Calculations on the reaction RhF5* → RhF4* + F* on Si-terminated MnP-type RhSi(011) (axes b < a < c) precovered with 7.6 F per nm² (1.58 nm² cell) with optB88-vdW//rev-vdW-DF2 (remark: the same calculation in rev-vdW-DF2 missed its lab check on clean surfaces' barriers; the surface itself rearranges; an adsorbed state may be short-lived; the layer rearranges into a higher form than its reference, and a lower one may exist; the search may have missed a lower arrangement of the layer) yield a transition-state energy relative to the separately adsorbed products of 3.48 eV.

With optB88-vdW//rev-vdW-DF2, we obtain for the decomposition of H2O* to OH* + H* over Ir(111) in the presence of coadsorbed cyclopentadienyl (Cp) at 1.9 nm⁻² (1.61 nm² cell) (remark: the same calculation in rev-vdW-DF2 missed its lab check on clean surfaces' barriers; the layer has a lower arrangement that the search missed; counts from the reactant's rearranged layer; the top may be too high, as its layer is in a higher form than the reactant's) a transition-state energy relative to the separately adsorbed products of 0.79 eV and a transition-state energy relative to the gas-phase reactant of 0.35 eV.

With optB88-vdW//rev-vdW-DF2, we obtain for the reaction Si3H8* → SiH3SiH2* + SiH3* on Co/Si-terminated CoSi(100) precovered with 3.2 Me-amd per nm² (1.56 nm² cell, Me-amd: N,N'-dimethylacetamidinate) (remark: the same calculation in rev-vdW-DF2 missed its lab check on clean surfaces' barriers; the layer has a lower arrangement that the search missed; the barrier may be far too high, as the path may not begin at the reactant's lowest pose; the barrier may be too low, as DFT didn't follow the whole path) a transition-state energy relative to the separately adsorbed products of 2.62 eV and a transition-state energy relative to the gas-phase reactant of 1.32 eV.

Calculations on the reaction Ru(Me-amd)2(CO)2* → Ru(CH3NC(CH3)NCH2)(Me-amd)(CO)2* + H* on Ru(0001) precovered with 12.6 Si per nm² (1.59 nm² cell, Me-amd: N,N'-dimethylacetamidinate) with optB88-vdW//rev-vdW-DF2 (remark: the same calculation in rev-vdW-DF2 missed its lab check on clean surfaces' barriers; the surface itself rearranges; the layer rearranges into a higher form than its reference, and a lower one may exist; an adsorbed state may be short-lived; the layer has a lower arrangement that the search missed; the search may have missed a lower arrangement of the layer) yield a transition-state energy relative to the separately adsorbed products of 2.73 eV.

Calculations on the elementary step SiH2I2* → SiHI2* + H* on the Ni/Si-terminated NiSi(111) surface precovered by 1.3 iPr-amd nm⁻² (1.54 nm² cell, iPr-amd: N,N'-diisopropylacetamidinate) with RPBE//rev-vdW-DF2 yield a transition-state energy relative to the separately adsorbed products of 1.30 eV.

Calculations on the elementary step SiHI2* → SiI2* + H* on RuSi(110) (CsCl structure, Ru/Si termination) precovered with 14.4 F nm⁻² (0.97 nm² cell) with RPBE//rev-vdW-DF2 (remark: the surface itself rearranges; the layer rearranges into a lower form than its reference; an adsorbed state may be short-lived; the layer has a lower arrangement that the search missed; the search may have missed a lower arrangement of the layer; may include a further rebuilding of the surface; the layer is metastable; only an estimate, as no saddle converged) yield a transition-state energy relative to the separately adsorbed products of 0.76 eV.

Calculations on chlorine transfer to the surface (NiCl2* → NiCl* + Cl*) on Si-terminated NiSi2(111) with an initial Si adatom density of 15.6 nm⁻² (1.15 nm² cell) with r2SCAN+rVV10//rev-vdW-DF2 (remark: the same calculation in rev-vdW-DF2 missed its lab check on clean surfaces' barriers; an adsorbed state may be short-lived) yield a transition-state energy relative to the separately adsorbed products of 0.44 eV.

With RPBE//rev-vdW-DF2, we obtain for the reaction Mo(C6H6)* → Mo* + C6H6* on Mo(321) precovered with 16.2 O per nm² (1.11 nm² cell) (remark: the surface itself rearranges; the layer rearranges into a higher form than its reference, and a lower one may exist; a lower path may have been missed; only an estimate, as no saddle converged; the top lies below the separated reactants or products) a transition-state energy relative to the separately adsorbed products of -0.40 eV.

With optB88-vdW//rev-vdW-DF2, we obtain for the dissociation of adsorbed AlH(CH3)2 into adsorbed AlH(CH3) and CH3 on the Al-terminated Al3Ta(110) surface precovered with 17.2 aluminum atoms per nm² (1.4 nm² cell) (remark: the same calculation in rev-vdW-DF2 missed its lab check on clean surfaces' barriers; the surface itself rearranges; the barrier may be too high, as the path starts above the reactants' lowest state) a transition-state energy relative to the separately adsorbed products of 0.26 eV.

Calculations on Ir(CO)(ads) → Ir(ads) + CO(ads) on IrSi(011) (b < a < c), Si termination, Si precoverage 15.3 nm⁻² (1.57 nm² cell) with optB88-vdW//rev-vdW-DF2 (remark: the same calculation in rev-vdW-DF2 missed its lab check on clean surfaces' barriers; the surface itself rearranges; an adsorbed state may be short-lived; the barrier may be far too high, as the path may not begin at the reactant's lowest pose; the layer is metastable; only an estimate, as no saddle converged) yield a transition-state energy relative to the separately adsorbed products of 0.35 eV.

Calculations on the dissociation of adsorbed NiCl2 into adsorbed NiCl and Cl on Al/Ni-terminated NiAl(110) with 12.8 preadsorbed H atoms per nm² (0.94 nm² cell) with rev-vdW-DF2 (remark: this method missed its lab check on clean surfaces' barriers; the barrier may be too high, as the path starts above the reactants' lowest state; the saddle has no imaginary mode on a rigid slab; the layer rearranges into a higher form than its reference, and a lower one may exist) yield a transition-state energy relative to the separately adsorbed products of 0.61 eV, a transition-state energy relative to the gas-phase reactant of -2.61 eV and a ΔEa,app (covered − clean), with gas-phase reference states of 0.26 eV.

With r2SCAN+rVV10//rev-vdW-DF2, we obtain for the formation of H* and I* from HI* on Si-terminated tetragonal MoSi2(112) precovered with 14.5 × 10¹⁴ O atoms/cm² (1.24 nm² cell) (remark: the same calculation in rev-vdW-DF2 missed its lab check on clean surfaces' barriers; the surface itself rearranges; the layer rearranges into a lower form than its reference; the layer has a lower arrangement that the search missed; may include a further rebuilding of the surface) a transition-state energy relative to the separately adsorbed products of 2.93 eV.